RPBE//rev-vdW-DF2 run on IrCp(CO)2 adsorbed on Ir(111) precovered with 1.2 (Cp) per nm², lateral cell area: 1.61 nm² (remark: the same calculation in rev-vdW-DF2 missed its lab check on clean surfaces; an adsorbate's ring lies on the surface, and has nearly left its metal) finished: adsorption energy (negative if bound) = -1.08 eV, change in adsorption energy from the clean surface (positive if weaker) = 0.28 eV
r2SCAN+rVV10 run on H2O2 adsorbed on fluorinated bixbyite Y2O3(111), with 3.1 bridging F per nm², coverage 0.52 per nm², intact (remark: not checked against measurements; at best metastable, as a reacted form is lower in r2SCAN+rVV10) finished: adsorption energy (negative if bound) = -1.36 eV
ωB97M-V//r2SCAN+rVV10 run on TaCl5 precursor or reactant on an unpassivated monoclinic HfO2(001) surface, coverage 0.95 × 10¹⁴ cm⁻², molecular state (remark: not checked against measurements; the surface is metastable, as it has a lower form; at best metastable, as a reacted form is lower in r2SCAN+rVV10) finished: adsorption energy (negative if bound) = -3.71 eV
RPBE-D3//r2SCAN+rVV10 run on MoO2Cl2/monolayer MoSe2, freestanding, coverage 0.66 × 10¹⁴ cm⁻², molecular state (remark: not checked against measurements) finished: adsorption energy (negative if bound) = -0.53 eV
optB88-vdW//rev-vdW-DF2 run on RhCp(CO)2 adsorbed on Rh(211) precovered with 7.9 NH per nm², lateral cell area: 1.78 nm² (remark: the same calculation in rev-vdW-DF2 missed its lab check on clean surfaces; an adsorbate's ring lies on the surface, and has nearly left its metal) finished: adsorption energy (negative if bound) = -2.85 eV
ωB97M-V//r2SCAN+rVV10 run on C2H4/Cu2O(111) adsorption system with a bare substrate, coverage 0.81 × 10¹⁴ cm⁻², molecular state finished: adsorption energy (negative if bound) = -1.31 eV
rev-vdW-DF2 run on Ru(CO)5(ads) on CO-precovered Ru(0001) with a CO areal density of 3.8 × 10^14 cm⁻², lateral cell area: 1.59 nm² (remark: this method missed its lab check on clean surfaces; a ligand is bound by another atom than usual; it may split as it lands) finished: adsorption energy (negative if bound) = -4.25 eV
rev-vdW-DF2 run on Al(Me-amd)Cl2 adsorbed on Al-terminated NiAl(100), Me-amd: N,N'-dimethylacetamidinate (remark: this method missed its lab check) finished: adsorption energy (negative if bound) = -3.50 eV, formation energy (against Al(s), CH4(g), NH3(g), HCl(g) and H2(g)) = -2.55 eV
optB88-vdW//rev-vdW-DF2 run on AlH(CH3)Cl on the (101) face of Al/Cu-terminated θ-CuAl2 (remark: the same calculation in rev-vdW-DF2 missed its lab check) finished: adsorption energy (negative if bound) = -1.46 eV, formation energy (against Al(s), CH4(g), HCl(g) and H2(g)) = -1.70 eV
HSE06-D3//r2SCAN+rVV10 run on trisilylamine adsorbed on fluorinated bixbyite In2O3(111), with 3.4 bridging F per nm², coverage 0.56 × 10¹⁴ cm⁻², molecular state (remark: not checked against measurements; at best metastable, as a reacted form is lower in r2SCAN+rVV10; a bond of the surface opens) finished: adsorption energy (negative if bound) = -1.44 eV
r2SCAN+rVV10 run on N2H4 adsorbed on bare GaAs(110), coverage 0.74 per nm², intact (remark: this method missed its lab check) finished: adsorption energy (negative if bound) = -1.46 eV
RPBE-D3//r2SCAN+rVV10 run on GeH4 on NH2/H-terminated Si(100)-(2×1), one of each per dimer, with the NH2 groups all on one side of the dimer row, coverage 0.85 × 10¹⁴ cm⁻², molecular state (remark: not checked against measurements) finished: adsorption energy (negative if bound) = -0.18 eV